Computed values

- Mn2GeO4 (Pnma): r²SCAN+U, with HSE06's ε∞ highest optical phonon frequency for q → 0 including the nonanalytic term 818 cm-1
- (061) Ba2 Ga1 Te5 Y1 surface (No. 36): r²SCAN (remark: perhaps lowered by a distortion) surface energy γ 0.47 J/m^2
- Ga1 Sb3 Zr2 (No. 115): GGA-PBEsol average surface energy of the equilibrium crystal shape 1.16 J/m^2, area fraction of the dominant facet family in the Wulff shape 27 %, flatness of the equilibrium crystal shape 1.27, elongation of the Wulff polyhedron 1, sphericity of the Wulff shape 0.94, 5 nm particle formation energy -0.452 eV/atom
- Hf2 N1 Zn1 (No. 194): r²SCAN enthalpy of formation -1.06 eV/atom
- Bi3 Sc4 Te1 (No. 221): r²SCAN calculated bandgap energy 0.00 eV
- Hf3ZrN2 (C2/m): r²SCAN mass density 11.54 g/cc, energy relative to competing phases 10 meV/atom, cohesive energy per atom 7.13 eV/atom, N(EF) 0.74 per eV per atom
- stannite Cu2BeSnS4: r²SCAN+rVV10 atomic volume 18.1 Å³/atom
- As1 Pb1 Sb1 Zn1 (No. 9): r²SCAN+rVV10 enthalpy of formation -0.03 eV/atom
- SnGe4O9 (C2): r²SCAN hole polaron level above the VBM 1.89 eV, self-trapping energy for holes 0.799 eV
- Ge1 Se3 Tl2 (No. 2): r²SCAN net magnetic moment μ 0.00 Bohr magnetons per atom
- 3C-SiC (F-43m), interstitial Li: a hydrogen-like model (on r²SCAN's band mass) (remark: a hydrogen-like estimate) DD-RSH-CAM donor ionization energy 0.04 eV, min(ET − EV, EC − ET) for the deepest defect level in DD-RSH-CAM 0.04 eV
- Ca2 Ge4 La1 (No. 71): r²SCAN average vacancy-set energy 0.65 eV
- AgSn2Sb3 (Immm): r²SCAN net magnetic moment μ 0.00 Bohr magnetons per atom
- Ca2CrWO6 (P21/c): r²SCAN+U atomic volume 11.4 Å³/atom
- InF (Pbcm), (001) surface: r²SCAN+rVV10 surface energy γ 0.28 J/m^2
- Ag3 Sn1 Te3 (No. 148): r²SCAN+rVV10 shear modulus G 16 GPa, Young's modulus E 43 GPa
- (0001) Ca1 N2 Zn2 surface (No. 164): r²SCAN ionization potential 3.88 eV
- Bi2 O4 Sr1 (No. 12): G0W0@r²SCAN calculated Eg,dir − Eg (G0W0, no excitonic effects) 0.11 eV
- K3Mn2O8 (R-3m), (0001) surface: r²SCAN surface energy γ 0.25 J/m^2
- Ca2PtSi (P21/m), (10-2) surface: r²SCAN vacuum work function 2.92 eV
- Cd1 Mg3 S4 (No. 221): r²SCAN+rVV10 bulk modulus K 83 GPa
- Hg1 O1 Sc3 (No. 221): r²SCAN+rVV10 enthalpy of formation -1.67 eV/atom
- (010) Se5 Si1 Tb5 surface (No. 12): r²SCAN+rVV10 vacuum work function 3.49 eV
- Ge1 Ho1 Pt1 (No. 62): r²SCAN atomic volume 19.0 Å³/atom